Bi3 Li2 Rb1 Se6 in C2/m, #12; HSE06 hybrid DFT; calculated least direct gap: 2.00 eV; calculated band gap with spin-orbit coupling: 1.08 eV
Ba1 Be1 Se2 in I-42d, #122; r2SCANh; calculated least direct gap: 2.63 eV; density: 5.02 g/cm³; energy above competing phases: 134 meV/atom
Ba1 Co2 Ni3 O10 in C2/m, #12; HSE06 hybrid DFT; calculated least direct gap: 2.82 eV; density: 4.71 g/cm³; energy above competing phases: 86 meV/atom
Ca3 Ga2 Hf2 O12 Si1 in I41/acd, #142; HSE06 hybrid DFT; calculated least direct gap: 5.77 eV
Be3 N3 Ta1 in P-6m2, #187; HSE06 hybrid DFT; calculated least direct gap: 2.57 eV; calculated band gap with spin-orbit coupling: 2.01 eV
sodium bismuthate(V) in R3c, #161; r2SCANh; calculated least direct gap: 1.41 eV; density: 7.19 g/cm³; vs measured: NaBiO3 (R-3): density = 6.5 g/cm³ (given as relative density)
RbGaPo2 in I4/mcm; HSE06 hybrid DFT; calculated least direct gap: 1.44 eV; calculated band gap with spin-orbit coupling: 0.45 eV
Ga2 S1 Se1 in P63mc, #186; HSE06+D3; calculated least direct gap: 2.18 eV; calculated band gap with spin-orbit coupling: 1.90 eV; density: 4.67 g/cm³; energy above competing phases: 12 meV/atom